Calculated properties

Within HISS, an O dangling bond (backed by one Si) near the interface of SiO2 on 3C-SiC(001) (in the amorphous SiO₂, 3.6 Å away from interface 1) (remark: one site in one model; its depth differs with its charge; the same calculation in HSE06 missed its lab check) is found to have a transition level above valence band of 3C-SiC (0/-1) of 1.78 eV.